DFT results

formula; space group; theory; calculated least direct gap with spin-orbit coupling [eV]
tetragonal Rb2PtI2Br4; I4/mmm; r2SCAN+rVV10; 0.87